First-principles data

Formula  Symmetry  Theory  Result
Mg2CrWO6 (magnesium chromium tungsten oxide)  P1  r2SCAN+U  field gradient Vzz (Cr) 2.17 ×10²¹ V/m²; field gradient's asymmetry (Cr) 0.26; quadrupole coupling size (Cr) 7.86 MHz; highest NQR line (Cr) 3.97 MHz; field gradient Vzz (W) 18.3 ×10²¹ V/m²; field gradient's asymmetry (W) 0.42
RbAm(NH2)3  C2/c  DFT-r2SCAN  field gradient Vzz (Rb) 5.23 ×10²¹ V/m²; field gradient's asymmetry (Rb) 0.40; quadrupole coupling size (Rb) 16.9 MHz; highest NQR line (Rb) 8.66 MHz
Hf2ZrFe2Pd2As4  Pm  DFT-r2SCAN  field gradient Vzz (Zr) -4.62 ×10²¹ V/m²; field gradient's asymmetry (Zr) 0.22; quadrupole coupling size (Zr) 19.6 MHz; highest NQR line (Zr) 5.84 MHz
Rb2Tl2PdO6 (rubidium thallium palladium oxide)  C2/m  DFT-r2SCAN  field gradient Vzz (Rb) -10.4 ×10²¹ V/m²; field gradient's asymmetry (Rb) 0.13; quadrupole coupling size (Rb) 33.5 MHz; highest NQR line (Rb) 16.8 MHz; field gradient Vzz (Tl) 21.0 ×10²¹ V/m²; field gradient's asymmetry (Tl) 0.03
IrCuB (iridium copper boride)  Fdd2  DFT-r2SCAN  field gradient Vzz (Cu) 2.72 ×10²¹ V/m²; field gradient's asymmetry (Cu) 0.65; quadrupole coupling size (Cu) 14.5 MHz; highest NQR line (Cu) 7.72 MHz; field gradient Vzz (B) -1.21 ×10²¹ V/m²; field gradient's asymmetry (B) 0.74
PdRhTe (palladium rhodium telluride)  P21/m  DFT-r2SCAN  field gradient Vzz (Pd) -2.78 ×10²¹ V/m²; field gradient's asymmetry (Pd) 0.10; quadrupole coupling size (Pd) 44.3 MHz; highest NQR line (Pd) 13.3 MHz; field gradient Vzz (Rh) 2.37 ×10²¹ V/m²; field gradient's asymmetry (Rh) 0.15
PdTeSe  P3m1  r2SCAN+rVV10  field gradient Vzz (Te) 4.99 ×10²¹ V/m²; field gradient's asymmetry (Te) 0.00; field gradient Vzz (Se) 7.36 ×10²¹ V/m²; field gradient's asymmetry (Se) 0.00
Ba2AuZrS5  Cmc21  r2SCAN+rVV10  field gradient Vzz (Zr) -2.99 ×10²¹ V/m²; field gradient's asymmetry (Zr) 0.73; quadrupole coupling size (Zr) 12.7 MHz; highest NQR line (Zr) 3.51 MHz
Ca-Al compound CaAl6  P4/nbm  DFT-r2SCAN  field gradient Vzz (Ca) 0.14 ×10²¹ V/m²; field gradient's asymmetry (Ca) 0.00; quadrupole coupling size (Ca) 0.133 MHz; highest NQR line (Ca) 0.029 MHz
double perovskite La2ZnRhO6  -  DFT-r2SCAN  field gradient Vzz (La) -10.0 ×10²¹ V/m²; field gradient's asymmetry (La) 0.61; quadrupole coupling size (La) 49.8 MHz; highest NQR line (La) 10.3 MHz; field gradient Vzz (Zn) 1.43 ×10²¹ V/m²; field gradient's asymmetry (Zn) 0.74
NiRhSe4 (nickel rhodium selenide)  P2/m  r2SCAN+rVV10  field gradient Vzz (Ni) 2.12 ×10²¹ V/m²; field gradient's asymmetry (Ni) 0.14; quadrupole coupling size (Ni) 8.32 MHz; highest NQR line (Ni) 4.17 MHz; field gradient Vzz (Rh) 3.45 ×10²¹ V/m²; field gradient's asymmetry (Rh) 0.39
PdSe2S4Br2  P-1  r2SCAN+rVV10  field gradient Vzz (Se) -41.4 ×10²¹ V/m²; field gradient's asymmetry (Se) 0.26; field gradient Vzz (Br) 38.9 ×10²¹ V/m²; field gradient's asymmetry (Br) 0.09; quadrupole coupling size (Br) 291 MHz; highest NQR line (Br) 145 MHz
BaAg2MgF6 (barium silver magnesium fluoride)  P21/c  DFT-r2SCAN  field gradient Vzz (Mg) -0.95 ×10²¹ V/m²; field gradient's asymmetry (Mg) 0.52; quadrupole coupling size (Mg) 4.58 MHz; highest NQR line (Mg) 1.31 MHz
Sr-Ir-Ga compound Sr2IrGa3  P63/mmc  DFT-r2SCAN  field gradient Vzz (Sr) 5.24 ×10²¹ V/m²; field gradient's asymmetry (Sr) 0.00; quadrupole coupling size (Sr) 38.7 MHz; highest NQR line (Sr) 6.45 MHz; field gradient Vzz (Ga) -9.70 ×10²¹ V/m²; field gradient's asymmetry (Ga) 0.25
NiCoSe4 (nickel cobalt selenide)  P21/c  DFT-r2SCAN  field gradient Vzz (Ni) -1.47 ×10²¹ V/m²; field gradient's asymmetry (Ni) 0.41; quadrupole coupling size (Ni) 5.77 MHz; highest NQR line (Ni) 2.97 MHz; field gradient Vzz (Co) -2.06 ×10²¹ V/m²; field gradient's asymmetry (Co) 0.52
SrTiNi2  P4/mmm  DFT-r2SCAN  field gradient Vzz (Sr) -15.2 ×10²¹ V/m²; field gradient's asymmetry (Sr) 0.00; quadrupole coupling size (Sr) 112 MHz; highest NQR line (Sr) 18.7 MHz; field gradient Vzz (Ti) 4.11 ×10²¹ V/m²; field gradient's asymmetry (Ti) 0.00